(001) silicon with Hf0.5Zr0.5O2 over an interlayer of SiO2, interstitial H (charge -1; 4.7 Å into the amorphous Hf0.5Zr0.5O2 from the SiO2/Hf0.5Zr0.5O2 interface nearest the channel's lower face; nearest its centre are H at 0.0 Å, Zr at 2.0 Å and Zr at 2.1 Å) in a stack
functional: PBEsol on HSE06 geometries
remark: atoms' shifts narrowly missed their lab check; one small model of the interface
initial-state O 1s binding-energy shift caused by the defect (one atom 3.5 Å from the defect's centre): -0.15 eV
initial-state O 1s binding-energy shift caused by the defect (one atom 3.7 Å from the defect's centre): -0.21 eV

amorphous HfO2 on amorphous SiO2, O vacancy with added H (charge +3; 0.9 Å into the amorphous HfO2 from the interface; nearest its centre are H at 0.0 Å, O at 1.0 Å and O at 2.3 Å) in a stack
functional: PBEsol on HSE06 geometries
remark: atoms' shifts narrowly missed their lab check; one small model of the interface; includes a wider rearrangement of the stack; atoms move off their sites; the passivant doesn't stay bonded at the defect
initial-state O 1s binding-energy shift caused by the defect (one atom 3.6 Å from the defect's centre, the lower in value of 2 sorts there): 0.46 eV
initial-state O 1s binding-energy shift caused by the defect (one atom 3.6 Å from the defect's centre, the higher in value of 2 sorts there): 0.54 eV
initial-state O 1s binding-energy shift caused by the defect (one atom 3.7 Å from the defect's centre): 0.60 eV
initial-state O 1s binding-energy shift caused by the defect (one atom 3.9 Å from the defect's centre): 0.53 eV